- WS2 grown in a hydrogen ambient (10^−3.5 bar, 600 °C, anion share 0.3) with Ta at a doping level of 10^17.1 cm⁻³ and given a post-growth anneal at 425 °C: VASP (PBEsol) (remark: hydrogen from H2 or its compound with the anion, whichever gives it the lower chemical potential; an upper limit) log10 of the compensating charge per cm³ 12
- gallium-doped germanium grown at 850 °C with a dopant concentration of 10^20 cm⁻³: VASP (PBEsol) (remark: an upper limit) log10 of the compensating charge per cm³ 12
- GaAs grown at 400 °C (anion share 0.5) with Zn at a doping level of 10^18 cm⁻³: VASP (PBEsol) (remark: an upper limit) log10 of the compensating charge per cm³ 12
- WSe2 grown at 900 °C (anion share 0.6) with Ta at a doping level of 10^19.9 cm⁻³: VASP (PBEsol with hybrid band edges) (remark: an upper limit) log10 of the compensating charge per cm³ 12
- diamond (C) containing 10^19 B atoms/cm³ after growth at 1700 °C: HSE06 (33% exact exchange in cubic BN) defect energies in mass action (remark: an upper limit) log10 of the compensating charge per cm³ 12
- Cu2O grown at 600 °C (anion share 1) with N at a doping level of 10^15 cm⁻³: our DFT code (r2SCAN) log10 of the compensating charge per cm³ 13.69
- SnS, doped with 10^17 cm⁻³ Na, grown at 295 °C with anion share 1: VASP (PBEsol) (remark: an upper limit) log10 of the compensating charge per cm³ 12
- AlN, doped with 10^16.2 cm⁻³ Mg, grown at 1250 °C with anion share 1 and 10^0 bar of hydrogen, annealed at 1250 °C: our DFT code (r2SCAN) (remark: hydrogen from H2 or its compound with the anion, whichever gives it the lower chemical potential; an upper limit) log10 of the compensating charge per cm³ 12
- ZnTe, doped with 10^17 cm⁻³ P, grown at 900 °C with anion share 0.4: HSE (33% exchange) defect energies with mass action (remark: an upper limit) log10 of the compensating charge per cm³ 12
- MoSe2 grown at 1100 °C (anion share 0.7) with Nb at a doping level of 10^20 cm⁻³: HSE06 defect energies with mass action (remark: an upper limit) log10 of the compensating charge per cm³ 12
- gallium-doped silicon grown at 700 °C with a dopant concentration of 10^19 cm⁻³: our DFT code (r2SCAN) (remark: an upper limit) log10 of the compensating charge per cm³ 12
- MoS2, doped with 10^20.3 cm⁻³ Nb, grown at 700 °C with anion share 0.85: our DFT code (r2SCAN) (remark: an upper limit) log10 of the compensating charge per cm³ 12